Simulation summary

Formula; Space group; Functional; net magnetization [μB per atom]
rhombohedral TlLuS2; R-3m, rhombohedral; r²SCAN+rVV10; 0.00